Simulation summary

| Compound | System | Functional | Remark | EB(Ru 3d5/2) (EF = 0, calibrated to one experimental line) [eV] | EB(Ru 3d5/2) − EB(substrate Ru 3d5/2) [eV] |
|---|---|---|---|---|---|
| 1 ML H(fcc)/Ru(0001) | surface Ru atom (bonded to 2 H and 9 Ru; level with the adsorbate-free surface's top heavy atom; one of 3 alike) beside reacted ZrCp(NMe2)3 (turned into C11H24N3Zr (with H from the slab, with no bond to the surface)), adsorbed at an areal density of 0.99/nm² | PBEsol ΔSCF on r2SCAN+rVV10 geometries | its lab check passed, but had no case like this; other products may be lower | 279.72 | -0.27 |